DFT results

At the SevenNet-0 (machine-learned potential) level, Ti3Ru3GeSi2 (space group P-62m) shows a heat of formation of -0.8 eV atom⁻¹. According to SevenNet-l3i5 (machine-learned potential), UPdAu4 (space group F-43m) has a heat of formation of -0.1 eV atom⁻¹. At the DFT (r2SCAN) level, UAsTe (space group P4/nmm) shows a heat of formation of -1.0 eV atom⁻¹. At the AM05 level, CsNa$_{2}$As (space group Pmmn) shows a heat of formation of -0.4 eV atom⁻¹. According to SCAN, ZrTaPt8 (space group Cmmm) (remark: doubtful: it includes the strain energy of another functional's geometry) has a heat of formation of -0.4 eV atom⁻¹. At the DFT (PBEsol) level, Er$_{2}$NO (space group R-3m) (remark: not the ground state; doubtful: the run may have ended in a false, metastable or unconverged electronic or spin state) shows a heat of formation of -2.5 eV atom⁻¹. According to DFT (PBEsol), Cs$_{2}$PdF$_{6}$ (space group Fm-3m) has a heat of formation of -2.2 eV atom⁻¹. According to optPBE-vdW, MgSc$_{2}$Sn$_{2}$ (space group P4/mbm) has a heat of formation of -0.5 eV atom⁻¹. According to HSE06+D3(BJ), AuInF5 (space group P4/n) has a heat of formation of -1.6 eV atom⁻¹. At the DFT (PBEsol) level, Ga$_{2}$AlB$_{2}$As$_{5}$ (space group R3m) (R3m order with 10% unlike pairs) shows a heat of formation of 0.0 eV atom⁻¹. According to DFT (r2SCAN), Na2MnS2 (space group Ibam) (remark: not the ground state) has a heat of formation of -1.2 eV atom⁻¹. At the hybrid DFT (HSE06) level, CaCoSb$_{2}$ (space group P4/nmm) (remark: doubtful: it includes the strain energy of another functional's geometry) shows a heat of formation of -0.5 eV atom⁻¹.